compound & space group & case & method & result \\
\hline
CoCl$_2$ (cobalt chloride) & - & 2D form, in-plane ε$_{xx}$ = ε$_{yy}$ = +3.6% & RPBE & calculated VBM–CBM gap 0.73 eV \\
K$_3$Sb (potassium antimonide) & Fm$\bar{3}$m, no. 225 & under 2 GPa pressure & LDA & electron band mass 0.16 m_0 \\